DFT results

Within BEEF-vdW, on RPBE's structures, the (111) surface of CoBe2Al4 in Cmcm (slab: large) is found to have an E_ads(Cl) from BEEF-vdW of -1.77 eV, a ΔE_OH* (BEEF-vdW) of -1.68 eV and a chlorine adsorption energy minus OH adsorption energy calculated with the BEEF-vdW functional of -0.09 eV.